Calculated properties

post-reaction complex of the ligand exchange InH2(CH3) + BH3 → InH3 + BH2CH3 in the gas phase, 2S+1 = 1 by ωB97X-D3(BJ) -> B-C internuclear distance for the bond formed in going from reactants to products 1.60 Å, Mayer bond index of the B-C bond that the reaction creates 1.16
intermediate species in the vapor-phase ligand exchange of Pt(CH2CHCH2)2 with BH3 producing PtH(CH2CHCH2) and BH2CH2CHCH2, singlet state, old and new bonds both present by ωB97X-D3(BJ) -> B-C internuclear distance for the bond formed in going from reactants to products 1.62 Å, Mayer bond index of the B-C bond that the reaction creates 1.02
transition structure for formation of WH(CH3)5 and BH2CH3 via gas-phase ligand exchange of W(CH3)6 with BH3, singlet-state reaction by ωB97X-V -> incipient B–C bond distance 2.49 Å, MBO of the forming B–C bond 0.16
the gas-phase protolysis B(CH3)(OH)2 + H2O → B(OH)3 + CH4 by ωB97X-D3(BJ) -> d(B-C) for the reacting bond of reactant 1 1.58 Å, B–C Mayer bond order in the first reactant (reacting bond) 1.19, Hirshfeld partial charge on the B atom of the first reactant 0.26 e, length of the hydrogen–oxygen bond that reacts in the second reactant 0.96 Å, Mayer bond index for the H-O bond that reacts in the second reactant 1.00